Calculated properties

MACE-MPA-0 (machine-learned potential) gives Ni4Ti3Al (Im-3m, No. 229) an atomic volume of 13.3 A^3/atom.